{"compound": "Na2Se4SiZn", "space_group": "I-42m", "system": "window: 150 450", "method": "HSE06", "HSE06 frequency of the most intense Raman mode in the 150–450 cm⁻¹ range [cm-1]": 223, "HSE06-calculated scattering efficiency S of the strongest Raman band in the 150–450 cm⁻¹ region [10⁻⁹ per cm and steradian]": 1321.5, "HSE06 Raman efficiency summed over all non-longitudinal modes between 150 and 450 cm⁻¹ [10⁻⁹ per cm and steradian]": 2174.0, "HSE06 peak area of the strongest Raman mode in the 150–450 cm⁻¹ region, normalized to the area of the entire spectrum [%]": 51, "highest Γ-point phonon frequency without LO–TO splitting (HSE06) [cm-1]": 427}
{"compound": "As2S3", "space_group": "C2/c", "system": "window: 150 450", "method": "HSE06+D3", "HSE06 frequency of the most intense Raman mode in the 150–450 cm⁻¹ range [cm-1]": 357, "HSE06-calculated scattering efficiency S of the strongest Raman band in the 150–450 cm⁻¹ region [10⁻⁹ per cm and steradian]": 2745.4, "HSE06 Raman efficiency summed over all non-longitudinal modes between 150 and 450 cm⁻¹ [10⁻⁹ per cm and steradian]": 4617.6, "HSE06 peak area of the strongest Raman mode in the 150–450 cm⁻¹ region, normalized to the area of the entire spectrum [%]": 56, "highest Γ-point phonon frequency without LO–TO splitting (HSE06) [cm-1]": 412}